Calculated properties

FePd6Pb2 (I4/mmm) by DFT-r2SCAN → ρ 12.08 g/cm³, formation energy ΔE<sub>cp</sub> relative to the most competing phases 35 meV per atom, E<sub>coh</sub> per atom 4.11 eV per atom, electronic density of states at the Fermi level N(E<sub>F</sub>) 0.35 per eV per atom
La<sub>12</sub>Ir<sub>5</sub>OsO<sub>36</sub> (P-1) by DFT-r2SCAN → ρ 7.12 g/cm³, formation energy ΔE<sub>cp</sub> relative to the most competing phases 8 meV per atom, E<sub>coh</sub> per atom 6.08 eV per atom
Ba<sub>16</sub>LaCu<sub>7</sub>NbTe<sub>7</sub>O<sub>48</sub> (Cmmm) by r²SCAN+U → ρ 6.72 g/cm³, formation energy ΔE<sub>cp</sub> relative to the most competing phases 28 meV per atom
Fe<sub>6</sub>CoAu<sub>2</sub> (P4/nmm) by DFT-r2SCAN → ρ 11.20 g/cm³, formation energy ΔE<sub>cp</sub> relative to the most competing phases 10 meV per atom, E<sub>coh</sub> per atom 4.45 eV per atom, electronic density of states at the Fermi level N(E<sub>F</sub>) 0.39 per eV per atom
CaTiN2 (P4/nmm) by DFT-r2SCAN → ρ 3.58 g/cm³, formation energy ΔE<sub>cp</sub> relative to the most competing phases -92 meV per atom, E<sub>coh</sub> per atom 5.73 eV per atom
Y<sub>3</sub>Ga<sub>3</sub>V<sub>2</sub>O<sub>12</sub> (Ia-3d) by DFT-r2SCAN → ρ 5.45 g/cm³, formation energy ΔE<sub>cp</sub> relative to the most competing phases -7 meV per atom, E<sub>coh</sub> per atom 6.17 eV per atom
BaYCuSe<sub>3</sub> (P2<sub>1</sub>/m) by DFT-r2SCAN → ρ 5.37 g/cm³, formation energy ΔE<sub>cp</sub> relative to the most competing phases 28 meV per atom, E<sub>coh</sub> per atom 4.76 eV per atom
Hf<sub>4</sub>Si<sub>3</sub>As<sub>5</sub> (Pmm2) by DFT-r2SCAN → ρ 9.10 g/cm³, formation energy ΔE<sub>cp</sub> relative to the most competing phases 6 meV per atom, E<sub>coh</sub> per atom 5.27 eV per atom, electronic density of states at the Fermi level N(E<sub>F</sub>) 0.26 per eV per atom
SiBCP (Pmn21) by r²SCAN+rVV10 → ρ 3.08 g/cm³, E<sub>coh</sub> per atom 5.93 eV per atom
MnNi2Zn (Fm-3m) by DFT-r2SCAN → ρ 8.30 g/cm³, formation energy ΔE<sub>cp</sub> relative to the most competing phases -7 meV per atom, E<sub>coh</sub> per atom 3.78 eV per atom, electronic density of states at the Fermi level N(E<sub>F</sub>) 0.25 per eV per atom
MnBe2As2 (P-3m1) by DFT-r2SCAN → ρ 4.74 g/cm³, formation energy ΔE<sub>cp</sub> relative to the most competing phases 20 meV per atom, E<sub>coh</sub> per atom 3.57 eV per atom
LiAgCuMg<sub>4</sub>In<sub>2</sub>AlS<sub>10</sub> (P1) by DFT-r2SCAN → ρ 3.21 g/cm³, formation energy ΔE<sub>cp</sub> relative to the most competing phases 31 meV per atom, E<sub>coh</sub> per atom 3.83 eV per atom
NaC (Immm) by r²SCAN+rVV10 → ρ 1.21 g/cm³, formation energy ΔE<sub>cp</sub> relative to the most competing phases 24 meV per atom, E<sub>coh</sub> per atom 4.40 eV per atom, electronic density of states at the Fermi level N(E<sub>F</sub>) 0.30 per eV per atom; vs lab value: NaC (I41/acd): density 1.575 g/cm³ (288 K)
Ni7Pt (Fm-3m) by DFT-r2SCAN → ρ 11.15 g/cm³, formation energy ΔE<sub>cp</sub> relative to the most competing phases 10 meV per atom, E<sub>coh</sub> per atom 4.82 eV per atom, electronic density of states at the Fermi level N(E<sub>F</sub>) 1.11 per eV per atom
MgHfO<sub>3</sub> (R-3) by DFT-r2SCAN → ρ 7.30 g/cm³, formation energy ΔE<sub>cp</sub> relative to the most competing phases 60 meV per atom, E<sub>coh</sub> per atom 6.76 eV per atom
HfTi3N2 (Amm2) by DFT-r2SCAN → ρ 7.42 g/cm³, formation energy ΔE<sub>cp</sub> relative to the most competing phases 30 meV per atom, E<sub>coh</sub> per atom 6.40 eV per atom, electronic density of states at the Fermi level N(E<sub>F</sub>) 0.45 per eV per atom